First-principles data

Q: What does HSE06 give for a phosphorus-on-silicon substitution (P(Si)) in zinc-blende GeSi (modeled as ordered, charge state q = +1)?
A: The P–Ge distance to the 4 nearest Ge neighbors is 2.41 angstrom and the spring constant along the P–Ge axis for each of the 4 nearest Ge atoms is 5.7 eV/Å².

Task: estimate the PBEsol result for P on Ge's site in diamond-cubic Ge [Fd-3m] (charge +1).
Answer: P–Ge distance to the 4 nearest Ge neighbors 2.44 angstrom